Computed values

According to RPBE, a sheet of ZrSe2 has an EA of 4.95 eV.
At the PBE0@PBE level, the (11-20) facet of LaLuO3 [P3m1] (5.6 Å slab) shows an EA of 0.96 eV.
According to r²SCAN, the (11-20) facet of SnPbSTe [R3m] (4.4 Å slab) has an EA of 3.35 eV.
According to r²SCAN, the (11-20) facet of LaLuCO [R3m] (7.1 Å slab) has an EA of 1.82 eV.
According to PBE, the (010) facet of HfZrO4 [Pmmn] (7.2 Å slab) has an EA of 2.34 eV.
At the PBEsol+D3(BJ) level, the (11-20) facet of MgZnSSe [P3m1] (6.1 Å slab) shows an EA of 3.49 eV.
At the PBE level, the (100) facet of Cs2PdI2F4 [C2/m] (17.7 Å slab) shows an EA of 4.59 eV.
At the PBEsol level, P_Se in a sheet of Al2TeSe (substitution level 1/9) (remark: doubtful) shows an EA of 5.11 eV.